Calculated properties

| compound | case | functional | shortest bond length Ir-Ir [Å] | longest bond length Ir-Ir [Å] | shortest bond length Ir-C (to the adsorbate) [Å] | longest bond length Ir-C (to the adsorbate) [Å] |
|---|---|---|---|---|---|---|
| bare Ir(111) | surface Ir atom (bonded to 9 Ir, and to 2 C of the adsorbate; 0.1 Å above the adsorbate-free surface's top heavy atom) beside intact adsorbed C2H2, coverage 0.98 per nm² | r2SCAN+rVV10 | 2.71 | 2.78 | 2.18 | 2.19 |